r2SCAN+rVV10 run on hydroxylated α-Al2O3(0001), with 15.3 bridging OH per nm², surface O atom (bonded to 2 Al, and to Hf of the adsorbate; accepting an H bond from O; level with the adsorbate-free surface's top heavy atom) beside the adsorbed product of the step O-H* + HfCl4 → O-HfCl3* + HCl, coverage 0.73 per nm² (remark: the product may have lower forms) finished: shortest bond length O-Al = 1.83 Å, longest bond length O-Al = 1.94 Å, bond length O-Hf (to the adsorbate) = 1.98 Å, hydrogen-bond length from H to its acceptor (accepted from O) = 2.24 Å